r²SCAN gives an O atom (bonded to 1 In, 1 Ga and 1 Zn at 1.83 to 2.09 Å) in a-InGaZnO<sub>4</sub> (cooling rate 270 K/ps) (undefected host, quenched structure no. 8) (remark: such values missed their lab check; a learned potential made the glass) a ¹⁷O quadrupolar coupling constant C_Q of 5.21 MHz and a quadrupole asymmetry parameter η of 0.28.